Calculated properties

At the optB88-vdW level, AlInGa4P4Sb2 (C2) (remark: doubtful: it includes the strain energy of another functional's geometry) shows a mixing enthalpy with respect to Imm2 InGa2P2Sb and Imm2 AlGa2P2Sb of -0.064 meV per atom.